Calculated properties

Zn8Ge3SiO16 (P2); DFT-HSE06; calculated least direct gap 3.84 eV